DFT results

Formula; Symmetry; Theory; Bulk modulus B [GPa]
Lu3Si5N9O; Pbcm, orthorhombic; SevenNet-0 (machine-learned potential); 176
LaTlSe2 (lanthanum thallium selenide); R-3m, rhombohedral; optB88-vdW; 39
Cd3HgZn4S8 (cadmium mercury zinc sulfide); R3m, rhombohedral; PET-OMat-S (machine-learned potential); 58
intermetallic Cu9AuSn2; P4/mmm, tetragonal; GGA-PBEsol; 143